First-principles data

At the r²SCAN+rVV10 with PBEsol's Born charges and ε∞ level, an anatase TiO2 supercell of 8 formula units with 4 Ti replaced by In and 2 O vacancies (lowest-energy configuration found, relaxed to zero stress, space group C2/m, parent anatase axes with a ≤ b, single domain at 0 K and constant strain) (remark: this method missed its lab check; the anatase cell is partly reconstructed) shows a mean static permittivity of 13.7, a static permittivity along a of 11.1, a static permittivity along b of 14.1 and a static permittivity along c of 15.8.
According to ωB97M-V//r²SCAN+rVV10, the reaction F* + H* → HF(g) (recombinative desorption) at two neighbouring atoms of a step's edge (Si-F and Si-H) on otherwise H-covered 4H-SiC(000-1) with bilayer steps (2.62 nm² cell) (remark: not checked against measurements; a structure isn't fully relaxed; its electronic state is in doubt) has a reaction energy (to the separated products) of 5.06 eV.
According to ωB97M-V/C-PCM//B3LYP-D4, the aqueous cleavage of the Sn-N bond of Sn(OH)3-NHSn(OH)3 (a cluster model of the oxidised surface of a nitride of Sn) by H2O2 (keeping its O-O bond) (3 further explicit waters, etchant at 1 mol/L, a path on which the metal first binds the new group) (remark: this method missed its lab check; the change with temperature is unreliable; a lower path may exist; the metal has fewer neighbors than in many solids, so may react far more easily than its film; the metal may hold too few waters; ωB97M-V's barriers on metals are below measured ones; forms with a further bridge, which can be much lower, were left out) has a log10 of the Eyring rate per bond in s⁻¹ (80 °C, 1 mol/L of etchant) of -2.0.
According to PBE0-D3(BJ), the gas-phase reaction AlCl2(OMe) → AlCl2 + OMe (remark: not checked against measurements) has a bond dissociation enthalpy at 298 K of 438.7 kJ/mol and a reaction entropy at 298 K and 1 bar of 160 J/(mol K).
At the RPBE//r²SCAN+rVV10 level, the reaction 1/2 F2(g) → F(surface) on Ge(100)-p(2×2) + 1.6 F/nm², adsorbed on the bare buckled-dimer surface (1.28 nm² supercell) (remark: r2SCAN+rVV10 missed its lab check on metals) shows a mean reaction energy (from zero up to this coverage) of -3.38 eV.
According to r²SCAN with semicore states, a Ga atom (bonded to 5 O at 1.85 to 2.01 Å) in amorphous indium gallium zinc oxide with an atomic ratio of In:Ga:Zn = 1:1:2 (quenched structure 1, no defects) (remark: such values missed their lab check; a learned potential made the glass) has a quadrupole coupling C_Q of ⁷¹Ga of -13.4 MHz.
At the r²SCAN+rVV10//rev-vdW-DF2 level, the reaction IrF5* + AlH3F* → IrHF5* + AlH2F* on Ir(111) (remark: this method puts whole depositions too far uphill; a bond is so stretched that an adsorbate may be little more than its pieces) shows a reaction energy (each species adsorbed separately) of 0.87 eV.
At the transition-state theory on PBEsol with r²SCAN+rVV10's prefactor level, an isolated Ru adatom on Mo(110) with 25% Si in the top layer (remark: not checked against measurements; the added element's arrangement is assumed; the prefactor is assumed, and may be tenfold off) shows a rate per path of exchange with a surface atom (25 °C) of 0.070 s⁻¹, a rate per path of exchange with a surface atom (100 °C) of 39 s⁻¹, a rate per path of exchange with a surface atom (250 °C) of 52000 s⁻¹ and a rate per path of exchange with a surface atom (400 °C) of 2.8e+06 s⁻¹.
At the HSE06 on r²SCAN geometries level, a Zn atom (neighbours O at 1.96, 1.98, 2.06, 2.16 and 2.27 Å; nearest metal Ga at 2.95 Å; 2.64 Å from the defect) at interstitial H (charge +1; as a hydroxyl; nearest metals Ga at 2.3 Å, Zn at 2.6 Å, In at 2.8 Å, In at 2.9 Å and In at 3.0 Å) in amorphous InGaZnO4 (remark: such values missed their lab check; a learned potential made the glass; includes a lasting rearrangement of the glass) shows a quadrupole coupling C_Q of ⁶⁷Zn of -20.2 MHz and a field-gradient asymmetry η of 0.72.
At the HSE06 level, Y substituting for Ge in GeSi3 [P-4m2] (ordered phase of the alloy) (remark: this charge state isn't settled) shows a distance from the Y atom to its nearest neighbour, Si (charge +1) of 2.69 Å and a displacement of the Y atom from the lattice site (charge +1) of 0.93 Å.
According to rev-vdW-DF2, SiBrI* → SiI* + Br* on the Si-terminated NbSi2(10-12) surface (remark: this method missed its lab check) has an activation barrier from the adsorbed reactant of 0.14 eV.
According to HSE06 on r²SCAN geometries, an O atom (bonded to 1 In, 1 Ga and 1 Zn; 3.21 Å from the defect) (the lower in coupling of 2 such) at an O vacancy (charge +2; the missing O was bonded to 2 Ga and 1 Zn; nearest metals Ga at 2.3 Å, Zn at 2.7 Å, Ga at 3.2 Å, Ga at 3.4 Å and Zn at 3.5 Å) in amorphous indium gallium zinc oxide with an atomic ratio of In:Ga:Zn = 1:3:2 (remark: such values missed their lab check; a learned potential made the glass) has a quadrupole coupling C_Q of ¹⁷O of 4.40 MHz.
At the HSE06-D3(BJ)//r²SCAN+rVV10 level, the reaction O-H* + MoCl5 → O-MoCl4* + HCl at a full inhibitor layer of butylphosphonic acid (bound by BuPO3H2 + OH* → PC4H10O3* + H2O; 4.5 per nm²), less one molecule per cell, on hydroxylated m-ZrO2(-111) slab carrying 4.5 bridging OH per nm² (surface cell area 1.33 nm²) (remark: not checked against measurements; a surface atom is drawn up, over an unknown barrier; other bonds change too; the reference layer relaxed to a lower form; the separated products may be too high) shows a reaction energy (from the separated reactants to the separated products) of -1.44 eV.
According to harmonic transition-state theory on optB88-vdW//rev-vdW-DF2, the reaction HiPr-amd* → iPr-amd* + H* on Al/Co-terminated CoAl(110) (HiPr-amd: N,N'-diisopropylacetamidine, iPr-amd: N,N'-diisopropylacetamidinate) (remark: the same calculation in rev-vdW-DF2 missed its lab check on barriers; the program warned about an electronic state) has a log10 of the forward rate constant in s⁻¹ (200 °C) of 7.2, a log10 of the forward rate constant in s⁻¹ (300 °C) of 8.3 and a log10 of the forward rate constant in s⁻¹ (400 °C) of 9.0.
At the rev-vdW-DF2 level, the band of the wag of H bonded to B and Ge (mixed with the rock of BH2 bonded to two Ge; twist of BH2 bonded to two Ge; one mode per cell) at the reacting site after the step B2H6(g) → BH3* + BH3(g) (at the two atoms of one dimer (bare Ge and bare Ge)) on otherwise H-covered Si(001)-2×1, with its top layer of Ge (2.4 nm² cell) (remark: not checked against measurements; the product may have lower forms) shows an infrared intensity (per cell, field normal to the surface) of 0.0 km/mol.
At the ωB97M-V/SMD//B3LYP-D4 level, the second intermediate in the aqueous oxidation of the Ge-H bond of GeF3-H by peracetic acid (3 further explicit waters, etchant at 1 mol/L, multistep oxidation; at this point: adduct) shows a Ge-H Wiberg bond order (bond to the leaving group) of 0.84, an intrinsic atomic orbital charge on the central Ge of 1.55 e and an intrinsic atomic orbital charge on the leaving H of -0.15 e.
At the r²SCAN level, a Ga atom (neighbours O at 1.81, 1.81, 1.86 and 1.88 Å; nearest metal Zn at 3.15 Å; 4.67 Å from the defect) at an O vacancy (charge +1; the missing O was bonded to 2 Ga and 1 Zn; nearest metals Ga at 1.8 Å, Ga at 1.8 Å, Zn at 2.7 Å, Ga at 3.5 Å and Zn at 3.5 Å) in amorphous indium gallium zinc oxide with an atomic ratio of In:Ga:Zn = 2:3:1 (remark: not checked against measurements; a learned potential made the glass; this method's Ga and In couplings were 30 to 70% too small in two measured radicals; the isotropic part lacks core polarization; this form is never the stable one in HSE06) shows an isotropic ⁶⁹Ga hyperfine coupling of 31.8 MHz, a principal ⁶⁹Ga hyperfine value (smallest in size) of 29.1 MHz, a principal ⁶⁹Ga hyperfine value (middle in size) of 29.7 MHz and a principal ⁶⁹Ga hyperfine value (largest in size) of 36.5 MHz.
At the PBEsol ΔSCF on r²SCAN+rVV10 geometries level, a C atom (bonded to 3 H and O) of intact adsorbed MeOH on clean NiAl(110) (adsorbate coverage of 1.08 per nm²) (remark: not checked against measurements) shows a core-level C 1s binding-energy shift (relative to C bonded to 3 H and O in gaseous MeOH, after adding the adsorbate-free surface's work function) of -0.94 eV.
According to detailed balance with unit sticking on r²SCAN+rVV10//rev-vdW-DF2, MoOCl4 on a tetragonal MoSi2(110) surface terminated by both Mo and Si atoms (remark: the same calculation in rev-vdW-DF2 missed its lab check on binding energies) has a log10 of the desorption rate constant in s⁻¹ (200 °C) of -36.5, a log10 of the desorption rate constant in s⁻¹ (300 °C) of -27.0 and a log10 of the desorption rate constant in s⁻¹ (400 °C) of -20.4.
According to B3LYP-D4/C-PCM, the second saddle point along the path for aqueous-phase Si–N cleavage by NH2O⁻ in a Si(OH)3–N(SiH3)2 cluster representing silicon nitride (3 further explicit waters, etchant at 1 mol/L, associative path; at this point: Si-N breaks) has a Si-N distance (bond to the leaving group) of 2.387 Å and a magnitude of the imaginary frequency of 180 cm-1.
According to LAK on r²SCAN geometries, a Ga atom (neighbours O at 1.89, 1.94, 1.94 and 2.20 Å; H at 1.57 Å; nearest metal Ga at 2.86 Å; 1.57 Å from the defect) at an O vacancy holding two H (charge 0; as two H on metals; the missing O was bonded to 1 In and 2 Ga; nearest metals Ga at 2.1 Å, Ga at 2.4 Å, In at 2.5 Å, Ga at 2.9 Å and Ga at 3.3 Å) in amorphous indium gallium zinc oxide with an atomic ratio of In:Ga:Zn = 1:4:1 (remark: such values missed their lab check; a learned potential made the glass) has a quadrupole coupling C_Q of ⁷¹Ga of 24.5 MHz and a field-gradient asymmetry η of 0.29.
At the ωB97X-D3(BJ) level, gaseous Mg(OEt)2⁻ (doublet, anion of: diethoxomagnesium) shows a Hirshfeld charge on the Mg atom of 0.11 e, a Hirshfeld charge on each ethoxo ligand of -0.55 e, a Hirshfeld spin population on the Mg atom of 0.88, a lowest Hirshfeld spin population on one ethoxo ligand of 0.04 and a highest Hirshfeld spin population on one ethoxo ligand of 0.08.
At the optB88-vdW//rev-vdW-DF2 level, CH2CCH adsorbed on the Ru(10-11) surface (remark: the same calculation in rev-vdW-DF2 missed its lab check) shows a formation energy (against CH4(g) and H2(g)) of 2.09 eV.
At the r²SCAN ΔSCF on r²SCAN+rVV10 geometries level, an O atom (bonded to C and Al) of intact adsorbed AlMe2(OiPr) on (101) surface of α-cristobalite SiO2 bearing 2.4 trimethylsiloxy and 2.4 OH groups per square nanometer (adsorbate coverage of 0.61 per nm²) (remark: not checked against measurements; one of several forms of this termination) shows a core-level O 1s binding-energy shift (relative to O bonded to C and Al in gaseous AlMe2(OiPr)) of -1.71 eV, an initial-state part of the O 1s shift (relative to O bonded to C and Al in gaseous AlMe2(OiPr)) of -0.97 eV and a final-state (screening) part of the O 1s shift (relative to O bonded to C and Al in gaseous AlMe2(OiPr)) of -0.74 eV.
According to DD-r²SCAN, Te substituting for O in β-Ga2O3 (oxygen site having 3 gallium neighbours, mean distance 1.91 Å, excess of spin-up over spin-down worth 0 μB at charge +4 and 1 μB at charge +3) (remark: the same atoms are lower as another defect; a lower electronic state was found; one charge is never the lowest (negative U); one vibration describes it poorly; an unsure charge correction; from an extrapolated curve; such values missed their lab check) has a Huang Rhys factor (charge +3, from the geometry of charge +4) of 60.
At the PBE0-D3(BJ)/SMD//B3LYP-D4 level, H3O⁺-assisted hydrolysis of Si(OH)3–OSi(OH)3 (a cluster mimicking SiO2) at the Si–O bond in water (3 added explicit waters, c(etchant) = 1 mol/L, along the associative path) (remark: this method missed its lab check; probably too high, as the hydronium must stay beside the bond) shows a Gibbs energy barrier at 25 °C (largest rise from the reactants or any minimum reached first) of 89.9 kJ/mol and a log10 of the Eyring rate per bond in s⁻¹ (25 °C, 1 mol/L of etchant) of -3.0.
At the r²SCAN+rVV10 level, the added Cu atom (originally bonded to 3 Cu) carrying 2 Me2amd (Me2amd = N,N'-dimethylacetamidinate) on Cu(111) with an adatom (1.37 nm² cell) shows a Bader charge of the Cu atom of 0.54 e, a total Bader charge of the ligands of -1.04 e, an outward displacement of the Cu atom of 0.10 Å, a length of the Cu atom's shortest bond to the surface of 2.39 Å and a number of the Cu atom's remaining bonds to the surface of 4.
At the r²SCAN+rVV10 level, Ca:Hf0.5Zr0.5O2 in the antipolar Pbca phase, 3.12 cation% Ca, with compensating V_O on 1.56% of O sites (on a (001) polar-phase template at 0% epitaxial strain, in its own energetically favored orientation, one Zr16Hf15CaO63 quasirandom configuration) shows a mean Bader charge of Ca of 1.58 e, a mean Bader charge of Hf of 2.73 e, a mean Bader charge of Zr of 2.69 e and a mean Bader charge of O of -1.36 e.
According to scalar-relativistic CCSD(T), an isolated pair of neutral Rb and Lu atoms (lowest electronic state found, relative to the separate atoms) (remark: not checked against measurements) has an interaction energy (0.45 Å apart) of 4314.6 eV, an interaction energy (0.5 Å apart) of 3104.0 eV, an interaction energy (0.6 Å apart) of 1624.9 eV, an interaction energy (0.7 Å apart) of 909.8 eV, an interaction energy (0.8 Å apart) of 546.0 eV and an interaction energy (0.9 Å apart) of 341.6 eV.
At the B3LYP-D4/C-PCM level, the second saddle point on the path by which F⁻ cleaves the Si–Ge bond of the SiGe model compound SiH(OH)2-GeH3 in water (3 further explicit waters, etchant at 1 mol/L, associative path; at this point: Si-Ge breaks) shows a Si-Ge distance (bond to the leaving group) of 2.997 Å and a magnitude of the imaginary frequency of 102 cm-1.
According to HSE06 on r²SCAN+rVV10 geometries, wurtzite Ga0.75Sc0.25N with In on 2.08% of the cation sites (stress-free, one quasi-random Ga35Sc12InN48 cell, lowest unconstrained path found for polarization reversal in 48 formula units) has a calculated band gap (at the transition state) of 3.2 eV.
According to r²SCAN, an O vacancy holding two H (charge +2) in amorphous indium gallium zinc oxide with an atomic ratio of In:Ga:Zn = 5:1:6 (remark: not checked against measurements; a learned potential made the glass; without the cell's charged background, about 0.2 eV higher per unit of positive charge; with the core hole its sign may differ; some sites include a lasting rearrangement of the glass) has an initial-state O 1s binding-energy shift (averaged over the O other than a hydroxyl's within 4 Å of the defect, relative to the same atoms without it, mean over 4 sites) of 0.12 eV, an initial-state O 1s binding-energy shift (averaged over the O other than a hydroxyl's within 4 Å of the defect, relative to the same atoms without it, lowest of 4 sites) of 0.00 eV and an initial-state O 1s binding-energy shift (averaged over the O other than a hydroxyl's within 4 Å of the defect, relative to the same atoms without it, highest of 4 sites) of 0.21 eV.